Calculated properties

At the DFT-r2SCAN level, the (100) surface of Sc-Zr-Zn compound ScZr₂Zn₅ (No. 139) (thickness t = 11.1 Å) shows an average DOS within approximately ±0.2 eV of the Fermi level of 0.692 states/eV per atom. According to DFT-PBEsol, the Hf-Mn-Au compound Hf₂MnAu₉ (No. 123) has a net spin moment of 0.37 μ_B/atom. According to PET-MAD-S 1.6+D3(BJ) (machine-learned potential), InAl4As2Sb3 (Cm) has an average volume per atom of 27.2 Å3/atom. According to DFT-PBEsol, the (100) surface of CuIrS₂ (copper iridium sulfide) (No. 10) (thickness t = 11.8 Å) has a surface energy of 0.92 J/m2.